DFT results

| Crystal | Space group | Case | Functional | Result |
|---|---|---|---|---|
| C4H8CuN4O8(11-1) surface | C2/c | terminated by O (out of HO3), with N, H, O, HO2 (out of HO3) and H beneath | r2SCAN+rVV10 | sphere-integrated magnetic moment of the topmost copper atoms 0.69 μB |
| Na2PdCl4(001) surface | P4/ncc | PdCl4-terminated, with 4 Na beneath | r2SCAN | surface energy σ 0.17 J m⁻² |
| IrCuZn2(100) surface | P4/mmm | CuZn-terminated, with IrZn beneath | r2SCAN | vacuum work function 4.29 eV |
| Sr2NF(100) surface | Fd-3m | Sr-terminated, with NF beneath | r2SCAN | energy of the lowest unoccupied surface state below the CBM 0.43 eV; half the trace of the surface stress tensor (tensile positive) 1.0 N/m |